Q: What does DD-PBE0 on HSE06 geometries give for Nb on Zr's site next to Sr on Zr's site in monoclinic ZrO2 (P21/c) (charge -2, spin 1/2, about C1 symmetry, nucleus: Nb with 7 O at 1.94 to 2.29 Å, part of the defect and with the most spin) (remark: not checked against measurements)?
A: The CQ(⁹³Nb) is -110 MHz.